First-principles data

At the DD-PBE0 on HSE06 geometries level, N incorporated on the O sublattice complexed with Zn incorporated on the Al sublattice in alpha-Al₂O₃ (charge state 0, total spin 1, approximate point group C1) shows a spin population summed over all Al atoms of 0.02 electrons, a spin population summed over all N atoms of 1.59 electrons, a spin population summed over all O atoms of 0.35 electrons and a spin population summed over all Zn atoms of 0.03 electrons. At the r2SCAN on HSE06 geometries level, Be on Al's site next to Ge on Al's site in wurtzite AlN (P63mc) (charge -1, spin 1/2, about Cs symmetry) (remark: this charge is never the stable one) shows a spin population summed over all Al atoms of 0.17 electrons, a spin population summed over all Be atoms of 0.01 electrons, a spin population summed over all Ge atoms of 0.26 electrons and a spin population summed over all N atoms of 0.55 electrons. According to r2SCAN on HSE06 geometries, Al incorporated on the Hf sublattice complexed with W incorporated on the Hf sublattice in ordered Hf₀.₅Zr₀.₅O₂ (Pc) (polar orthorhombic phase, alternating Hf/Zr (001) layers, charge state 0, S = 1/2, approximately C1 symmetry) has a spin population summed over all Al atoms of 0.00 electrons, a spin population summed over all Hf atoms of 0.01 electrons, a spin population summed over all O atoms of 0.21 electrons, a spin population summed over all W atoms of 0.73 electrons and a spin population summed over all Zr atoms of 0.04 electrons. According to r2SCAN on HSE06 geometries, Al incorporated on the Hf sublattice complexed with a missing O atom in HfO₂ (Pca2₁) (q = +2, S = 1/2, 4-fold coordinated O site with a mean Hf–O distance of 2.18 Å, approximate C1 symmetry) (remark: the electron may be partly the host's own) has a spin population summed over all Al atoms of -0.01 electrons, a spin population summed over all Hf atoms of -0.02 electrons and a spin population summed over all O atoms of 1.03 electrons.